ScNbS4 in C2/m by r²SCAN+rVV10 => reflectance (450 nm) 33 %, reflectance (550 nm) 39 %, reflectance (633 nm) 42 %, reflectance (650 nm) 42 %
V<sub>4</sub>GaAsN<sub>2</sub> in P-6m2, #187 by DFT (r2SCAN) => reflectance (450 nm) 49 %, reflectance (550 nm) 56 %, reflectance (633 nm) 53 %, reflectance (650 nm) 54 %
ScHfRhIr in F-43m, #216 by DFT (r2SCAN) => reflectance (450 nm) 33 %, reflectance (550 nm) 36 %, reflectance (633 nm) 48 %, reflectance (650 nm) 51 %
LaIrGeP in P4/nmm by DFT (r2SCAN) => reflectance (450 nm) 44 %, reflectance (550 nm) 43 %, reflectance (633 nm) 39 %, reflectance (650 nm) 39 %
TiAgZn<sub>4</sub> in P4/mmm, #123 by DFT (r2SCAN) => reflectance (450 nm) 59 %, reflectance (550 nm) 55 %, reflectance (633 nm) 56 %, reflectance (650 nm) 56 %
CaRuAl<sub>4</sub>Si<sub>2</sub> in P4/mmm, #123 by DFT (r2SCAN) => reflectance (450 nm) 46 %, reflectance (550 nm) 48 %, reflectance (633 nm) 51 %, reflectance (650 nm) 52 %
HfGa<sub>3</sub>Al<sub>2</sub> in Cmmm, #65 by DFT (r2SCAN) => reflectance (450 nm) 66 %, reflectance (550 nm) 63 %, reflectance (633 nm) 65 %, reflectance (650 nm) 66 %
ScCoNiSn in F-43m, #216 by DFT (r2SCAN) => reflectance (450 nm) 41 %, reflectance (550 nm) 51 %, reflectance (633 nm) 57 %, reflectance (650 nm) 58 %
IrInGe in Pnma, #62 by DFT (r2SCAN) => reflectance (450 nm) 46 %, reflectance (550 nm) 49 %, reflectance (633 nm) 46 %, reflectance (650 nm) 47 %
Y2Sc in R3m by DFT (r2SCAN) => reflectance (450 nm) 54 %, reflectance (550 nm) 56 %, reflectance (633 nm) 55 %, reflectance (650 nm) 56 %
Ti3NbC in C2/m by DFT (r2SCAN) => reflectance (450 nm) 50 %, reflectance (550 nm) 54 %, reflectance (633 nm) 56 %, reflectance (650 nm) 56 %
LaMg4Zn in P-62m by DFT (r2SCAN) => reflectance (450 nm) 63 %, reflectance (550 nm) 68 %, reflectance (633 nm) 68 %, reflectance (650 nm) 69 %
LaIr<sub>2</sub>P in P6<sub>2</sub>22, #180 by DFT (r2SCAN) => reflectance (450 nm) 53 %, reflectance (550 nm) 54 %, reflectance (633 nm) 53 %, reflectance (650 nm) 52 %
Mg<sub>4</sub>Ni in I4/m, #87 by DFT (r2SCAN) => reflectance (450 nm) 76 %, reflectance (550 nm) 74 %, reflectance (633 nm) 68 %, reflectance (650 nm) 67 %
Ca<sub>5</sub>Pt<sub>3</sub> in P6<sub>3</sub>/mcm, #193 by DFT (r2SCAN) => reflectance (450 nm) 35 %, reflectance (550 nm) 57 %, reflectance (633 nm) 62 %, reflectance (650 nm) 61 %
ZnGa<sub>9</sub>Al<sub>2</sub> in P4/mmm, #123 by DFT (r2SCAN) => reflectance (450 nm) 93 %, reflectance (550 nm) 92 %, reflectance (633 nm) 91 %, reflectance (650 nm) 91 %
MgZr<sub>9</sub>In<sub>2</sub> in P4/mmm, #123 by DFT (r2SCAN) => reflectance (450 nm) 52 %, reflectance (550 nm) 54 %, reflectance (633 nm) 58 %, reflectance (650 nm) 59 %
LaIrIn<sub>2</sub> in Cmcm, #63 by DFT (r2SCAN) => reflectance (450 nm) 50 %, reflectance (550 nm) 50 %, reflectance (633 nm) 51 %, reflectance (650 nm) 52 %
LaNiSb in I4<sub>1</sub>md, #109 by DFT (r2SCAN) => reflectance (450 nm) 34 %, reflectance (550 nm) 40 %, reflectance (633 nm) 43 %, reflectance (650 nm) 43 %
Sc<sub>2</sub>Zn<sub>5</sub>Sn in Cmcm, #63 by DFT (r2SCAN) => reflectance (450 nm) 50 %, reflectance (550 nm) 50 %, reflectance (633 nm) 55 %, reflectance (650 nm) 56 %
LaY<sub>5</sub>Te<sub>6</sub> in C2/m, #12 by r²SCAN+rVV10 => reflectance (450 nm) 10 %, reflectance (550 nm) 24 %, reflectance (633 nm) 42 %, reflectance (650 nm) 46 %
Sc<sub>3</sub>HfIr<sub>4</sub> in I4/mmm, #139 by DFT (r2SCAN) => reflectance (450 nm) 33 %, reflectance (550 nm) 44 %, reflectance (633 nm) 56 %, reflectance (650 nm) 58 %
YRhAs in P-62m, #189 by DFT (r2SCAN) => reflectance (450 nm) 41 %, reflectance (550 nm) 43 %, reflectance (633 nm) 44 %, reflectance (650 nm) 45 %
Mg<sub>2</sub>PdIn in P6<sub>3</sub>/mmc, #194 by DFT (r2SCAN) => reflectance (450 nm) 58 %, reflectance (550 nm) 60 %, reflectance (633 nm) 59 %, reflectance (650 nm) 60 %